Crystal & System & Functional & Remark & Result \\
\hline
bare α-Al2O3(0001) & reaction H2S → SH* + H* (dissociative adsorption), 1.37 nm² cell & r2SCAN+rVV10 & - & d(H-O) of the new bond, product 0.97 Å; d(S-Al) of the new bond, product 2.23 Å \\
amorphous SiO2 with 4.1 OH per nm² & reaction nPrCOOH → C4H7O2* + H* (by O-H scission, opening one of the surface's Si-O bonds; nPrCOOH = butanoic acid), 1.45 nm² cell & r2SCAN+rVV10 & one patch of a glass that a learned potential made; the slab has a lower form & d(H–O) of the new bond in the product 0.97 Å; d(O–Si) of the new bond in the product 1.62 Å \\
surface product of Ru(CpEt)2 + O-H* → O-Ru(CpEt)* + HCpEt on a-Ta₂O₅ with 4.7 OH sites per square nanometer & reaction Ru(EtCp)* + H2 → RuH(EtCp)* + H* (with that H on an atom that held the fragment), 1.27 nm² cell & r2SCAN+rVV10 & one patch of a glass that a learned potential made; the slab has a lower form & d(H–O) of the new bond in the product 0.98 Å; d(Ru–H) of the new bond in the product 1.64 Å \\
amorphous HfO₂ with 6.7 OH/nm² & reaction tBuCOOH → O2CtBu* + H* (by O-H scission; tBuCOOH = pivalic acid), 1.19 nm² cell & r2SCAN+rVV10 & one patch of a glass that a learned potential made; other bonds change too & d(H–O) of the new bond in the product 0.98 Å; d(O–Hf) of the new bond in the product 2.41 Å \\
m-ZrO₂(-111) hydroxylated with 4.5 bridging OH nm⁻² & reaction C4H9S* → C4H8 + S* + H* at a full inhibitor layer of butanethiol (bound by BuSH + OH* → C4H9S* + H2O; 3.0 per nm²), 1.33 nm² cell & r2SCAN+rVV10 & - & d(H–O) of the new bond in the product 0.97 Å \\
OH-terminated disordered RuO₂ layer on Ru(0001) at 3.8 OH/nm², modelling native ruthenium oxide & reaction Hacac → acac* + H* (by O-H scission; Hacac = acetylacetone (enol)), 1.57 nm² cell & r2SCAN+rVV10 & one patch of a glass that a learned potential made & d(H–O) of the new bond in the product 1.02 Å \\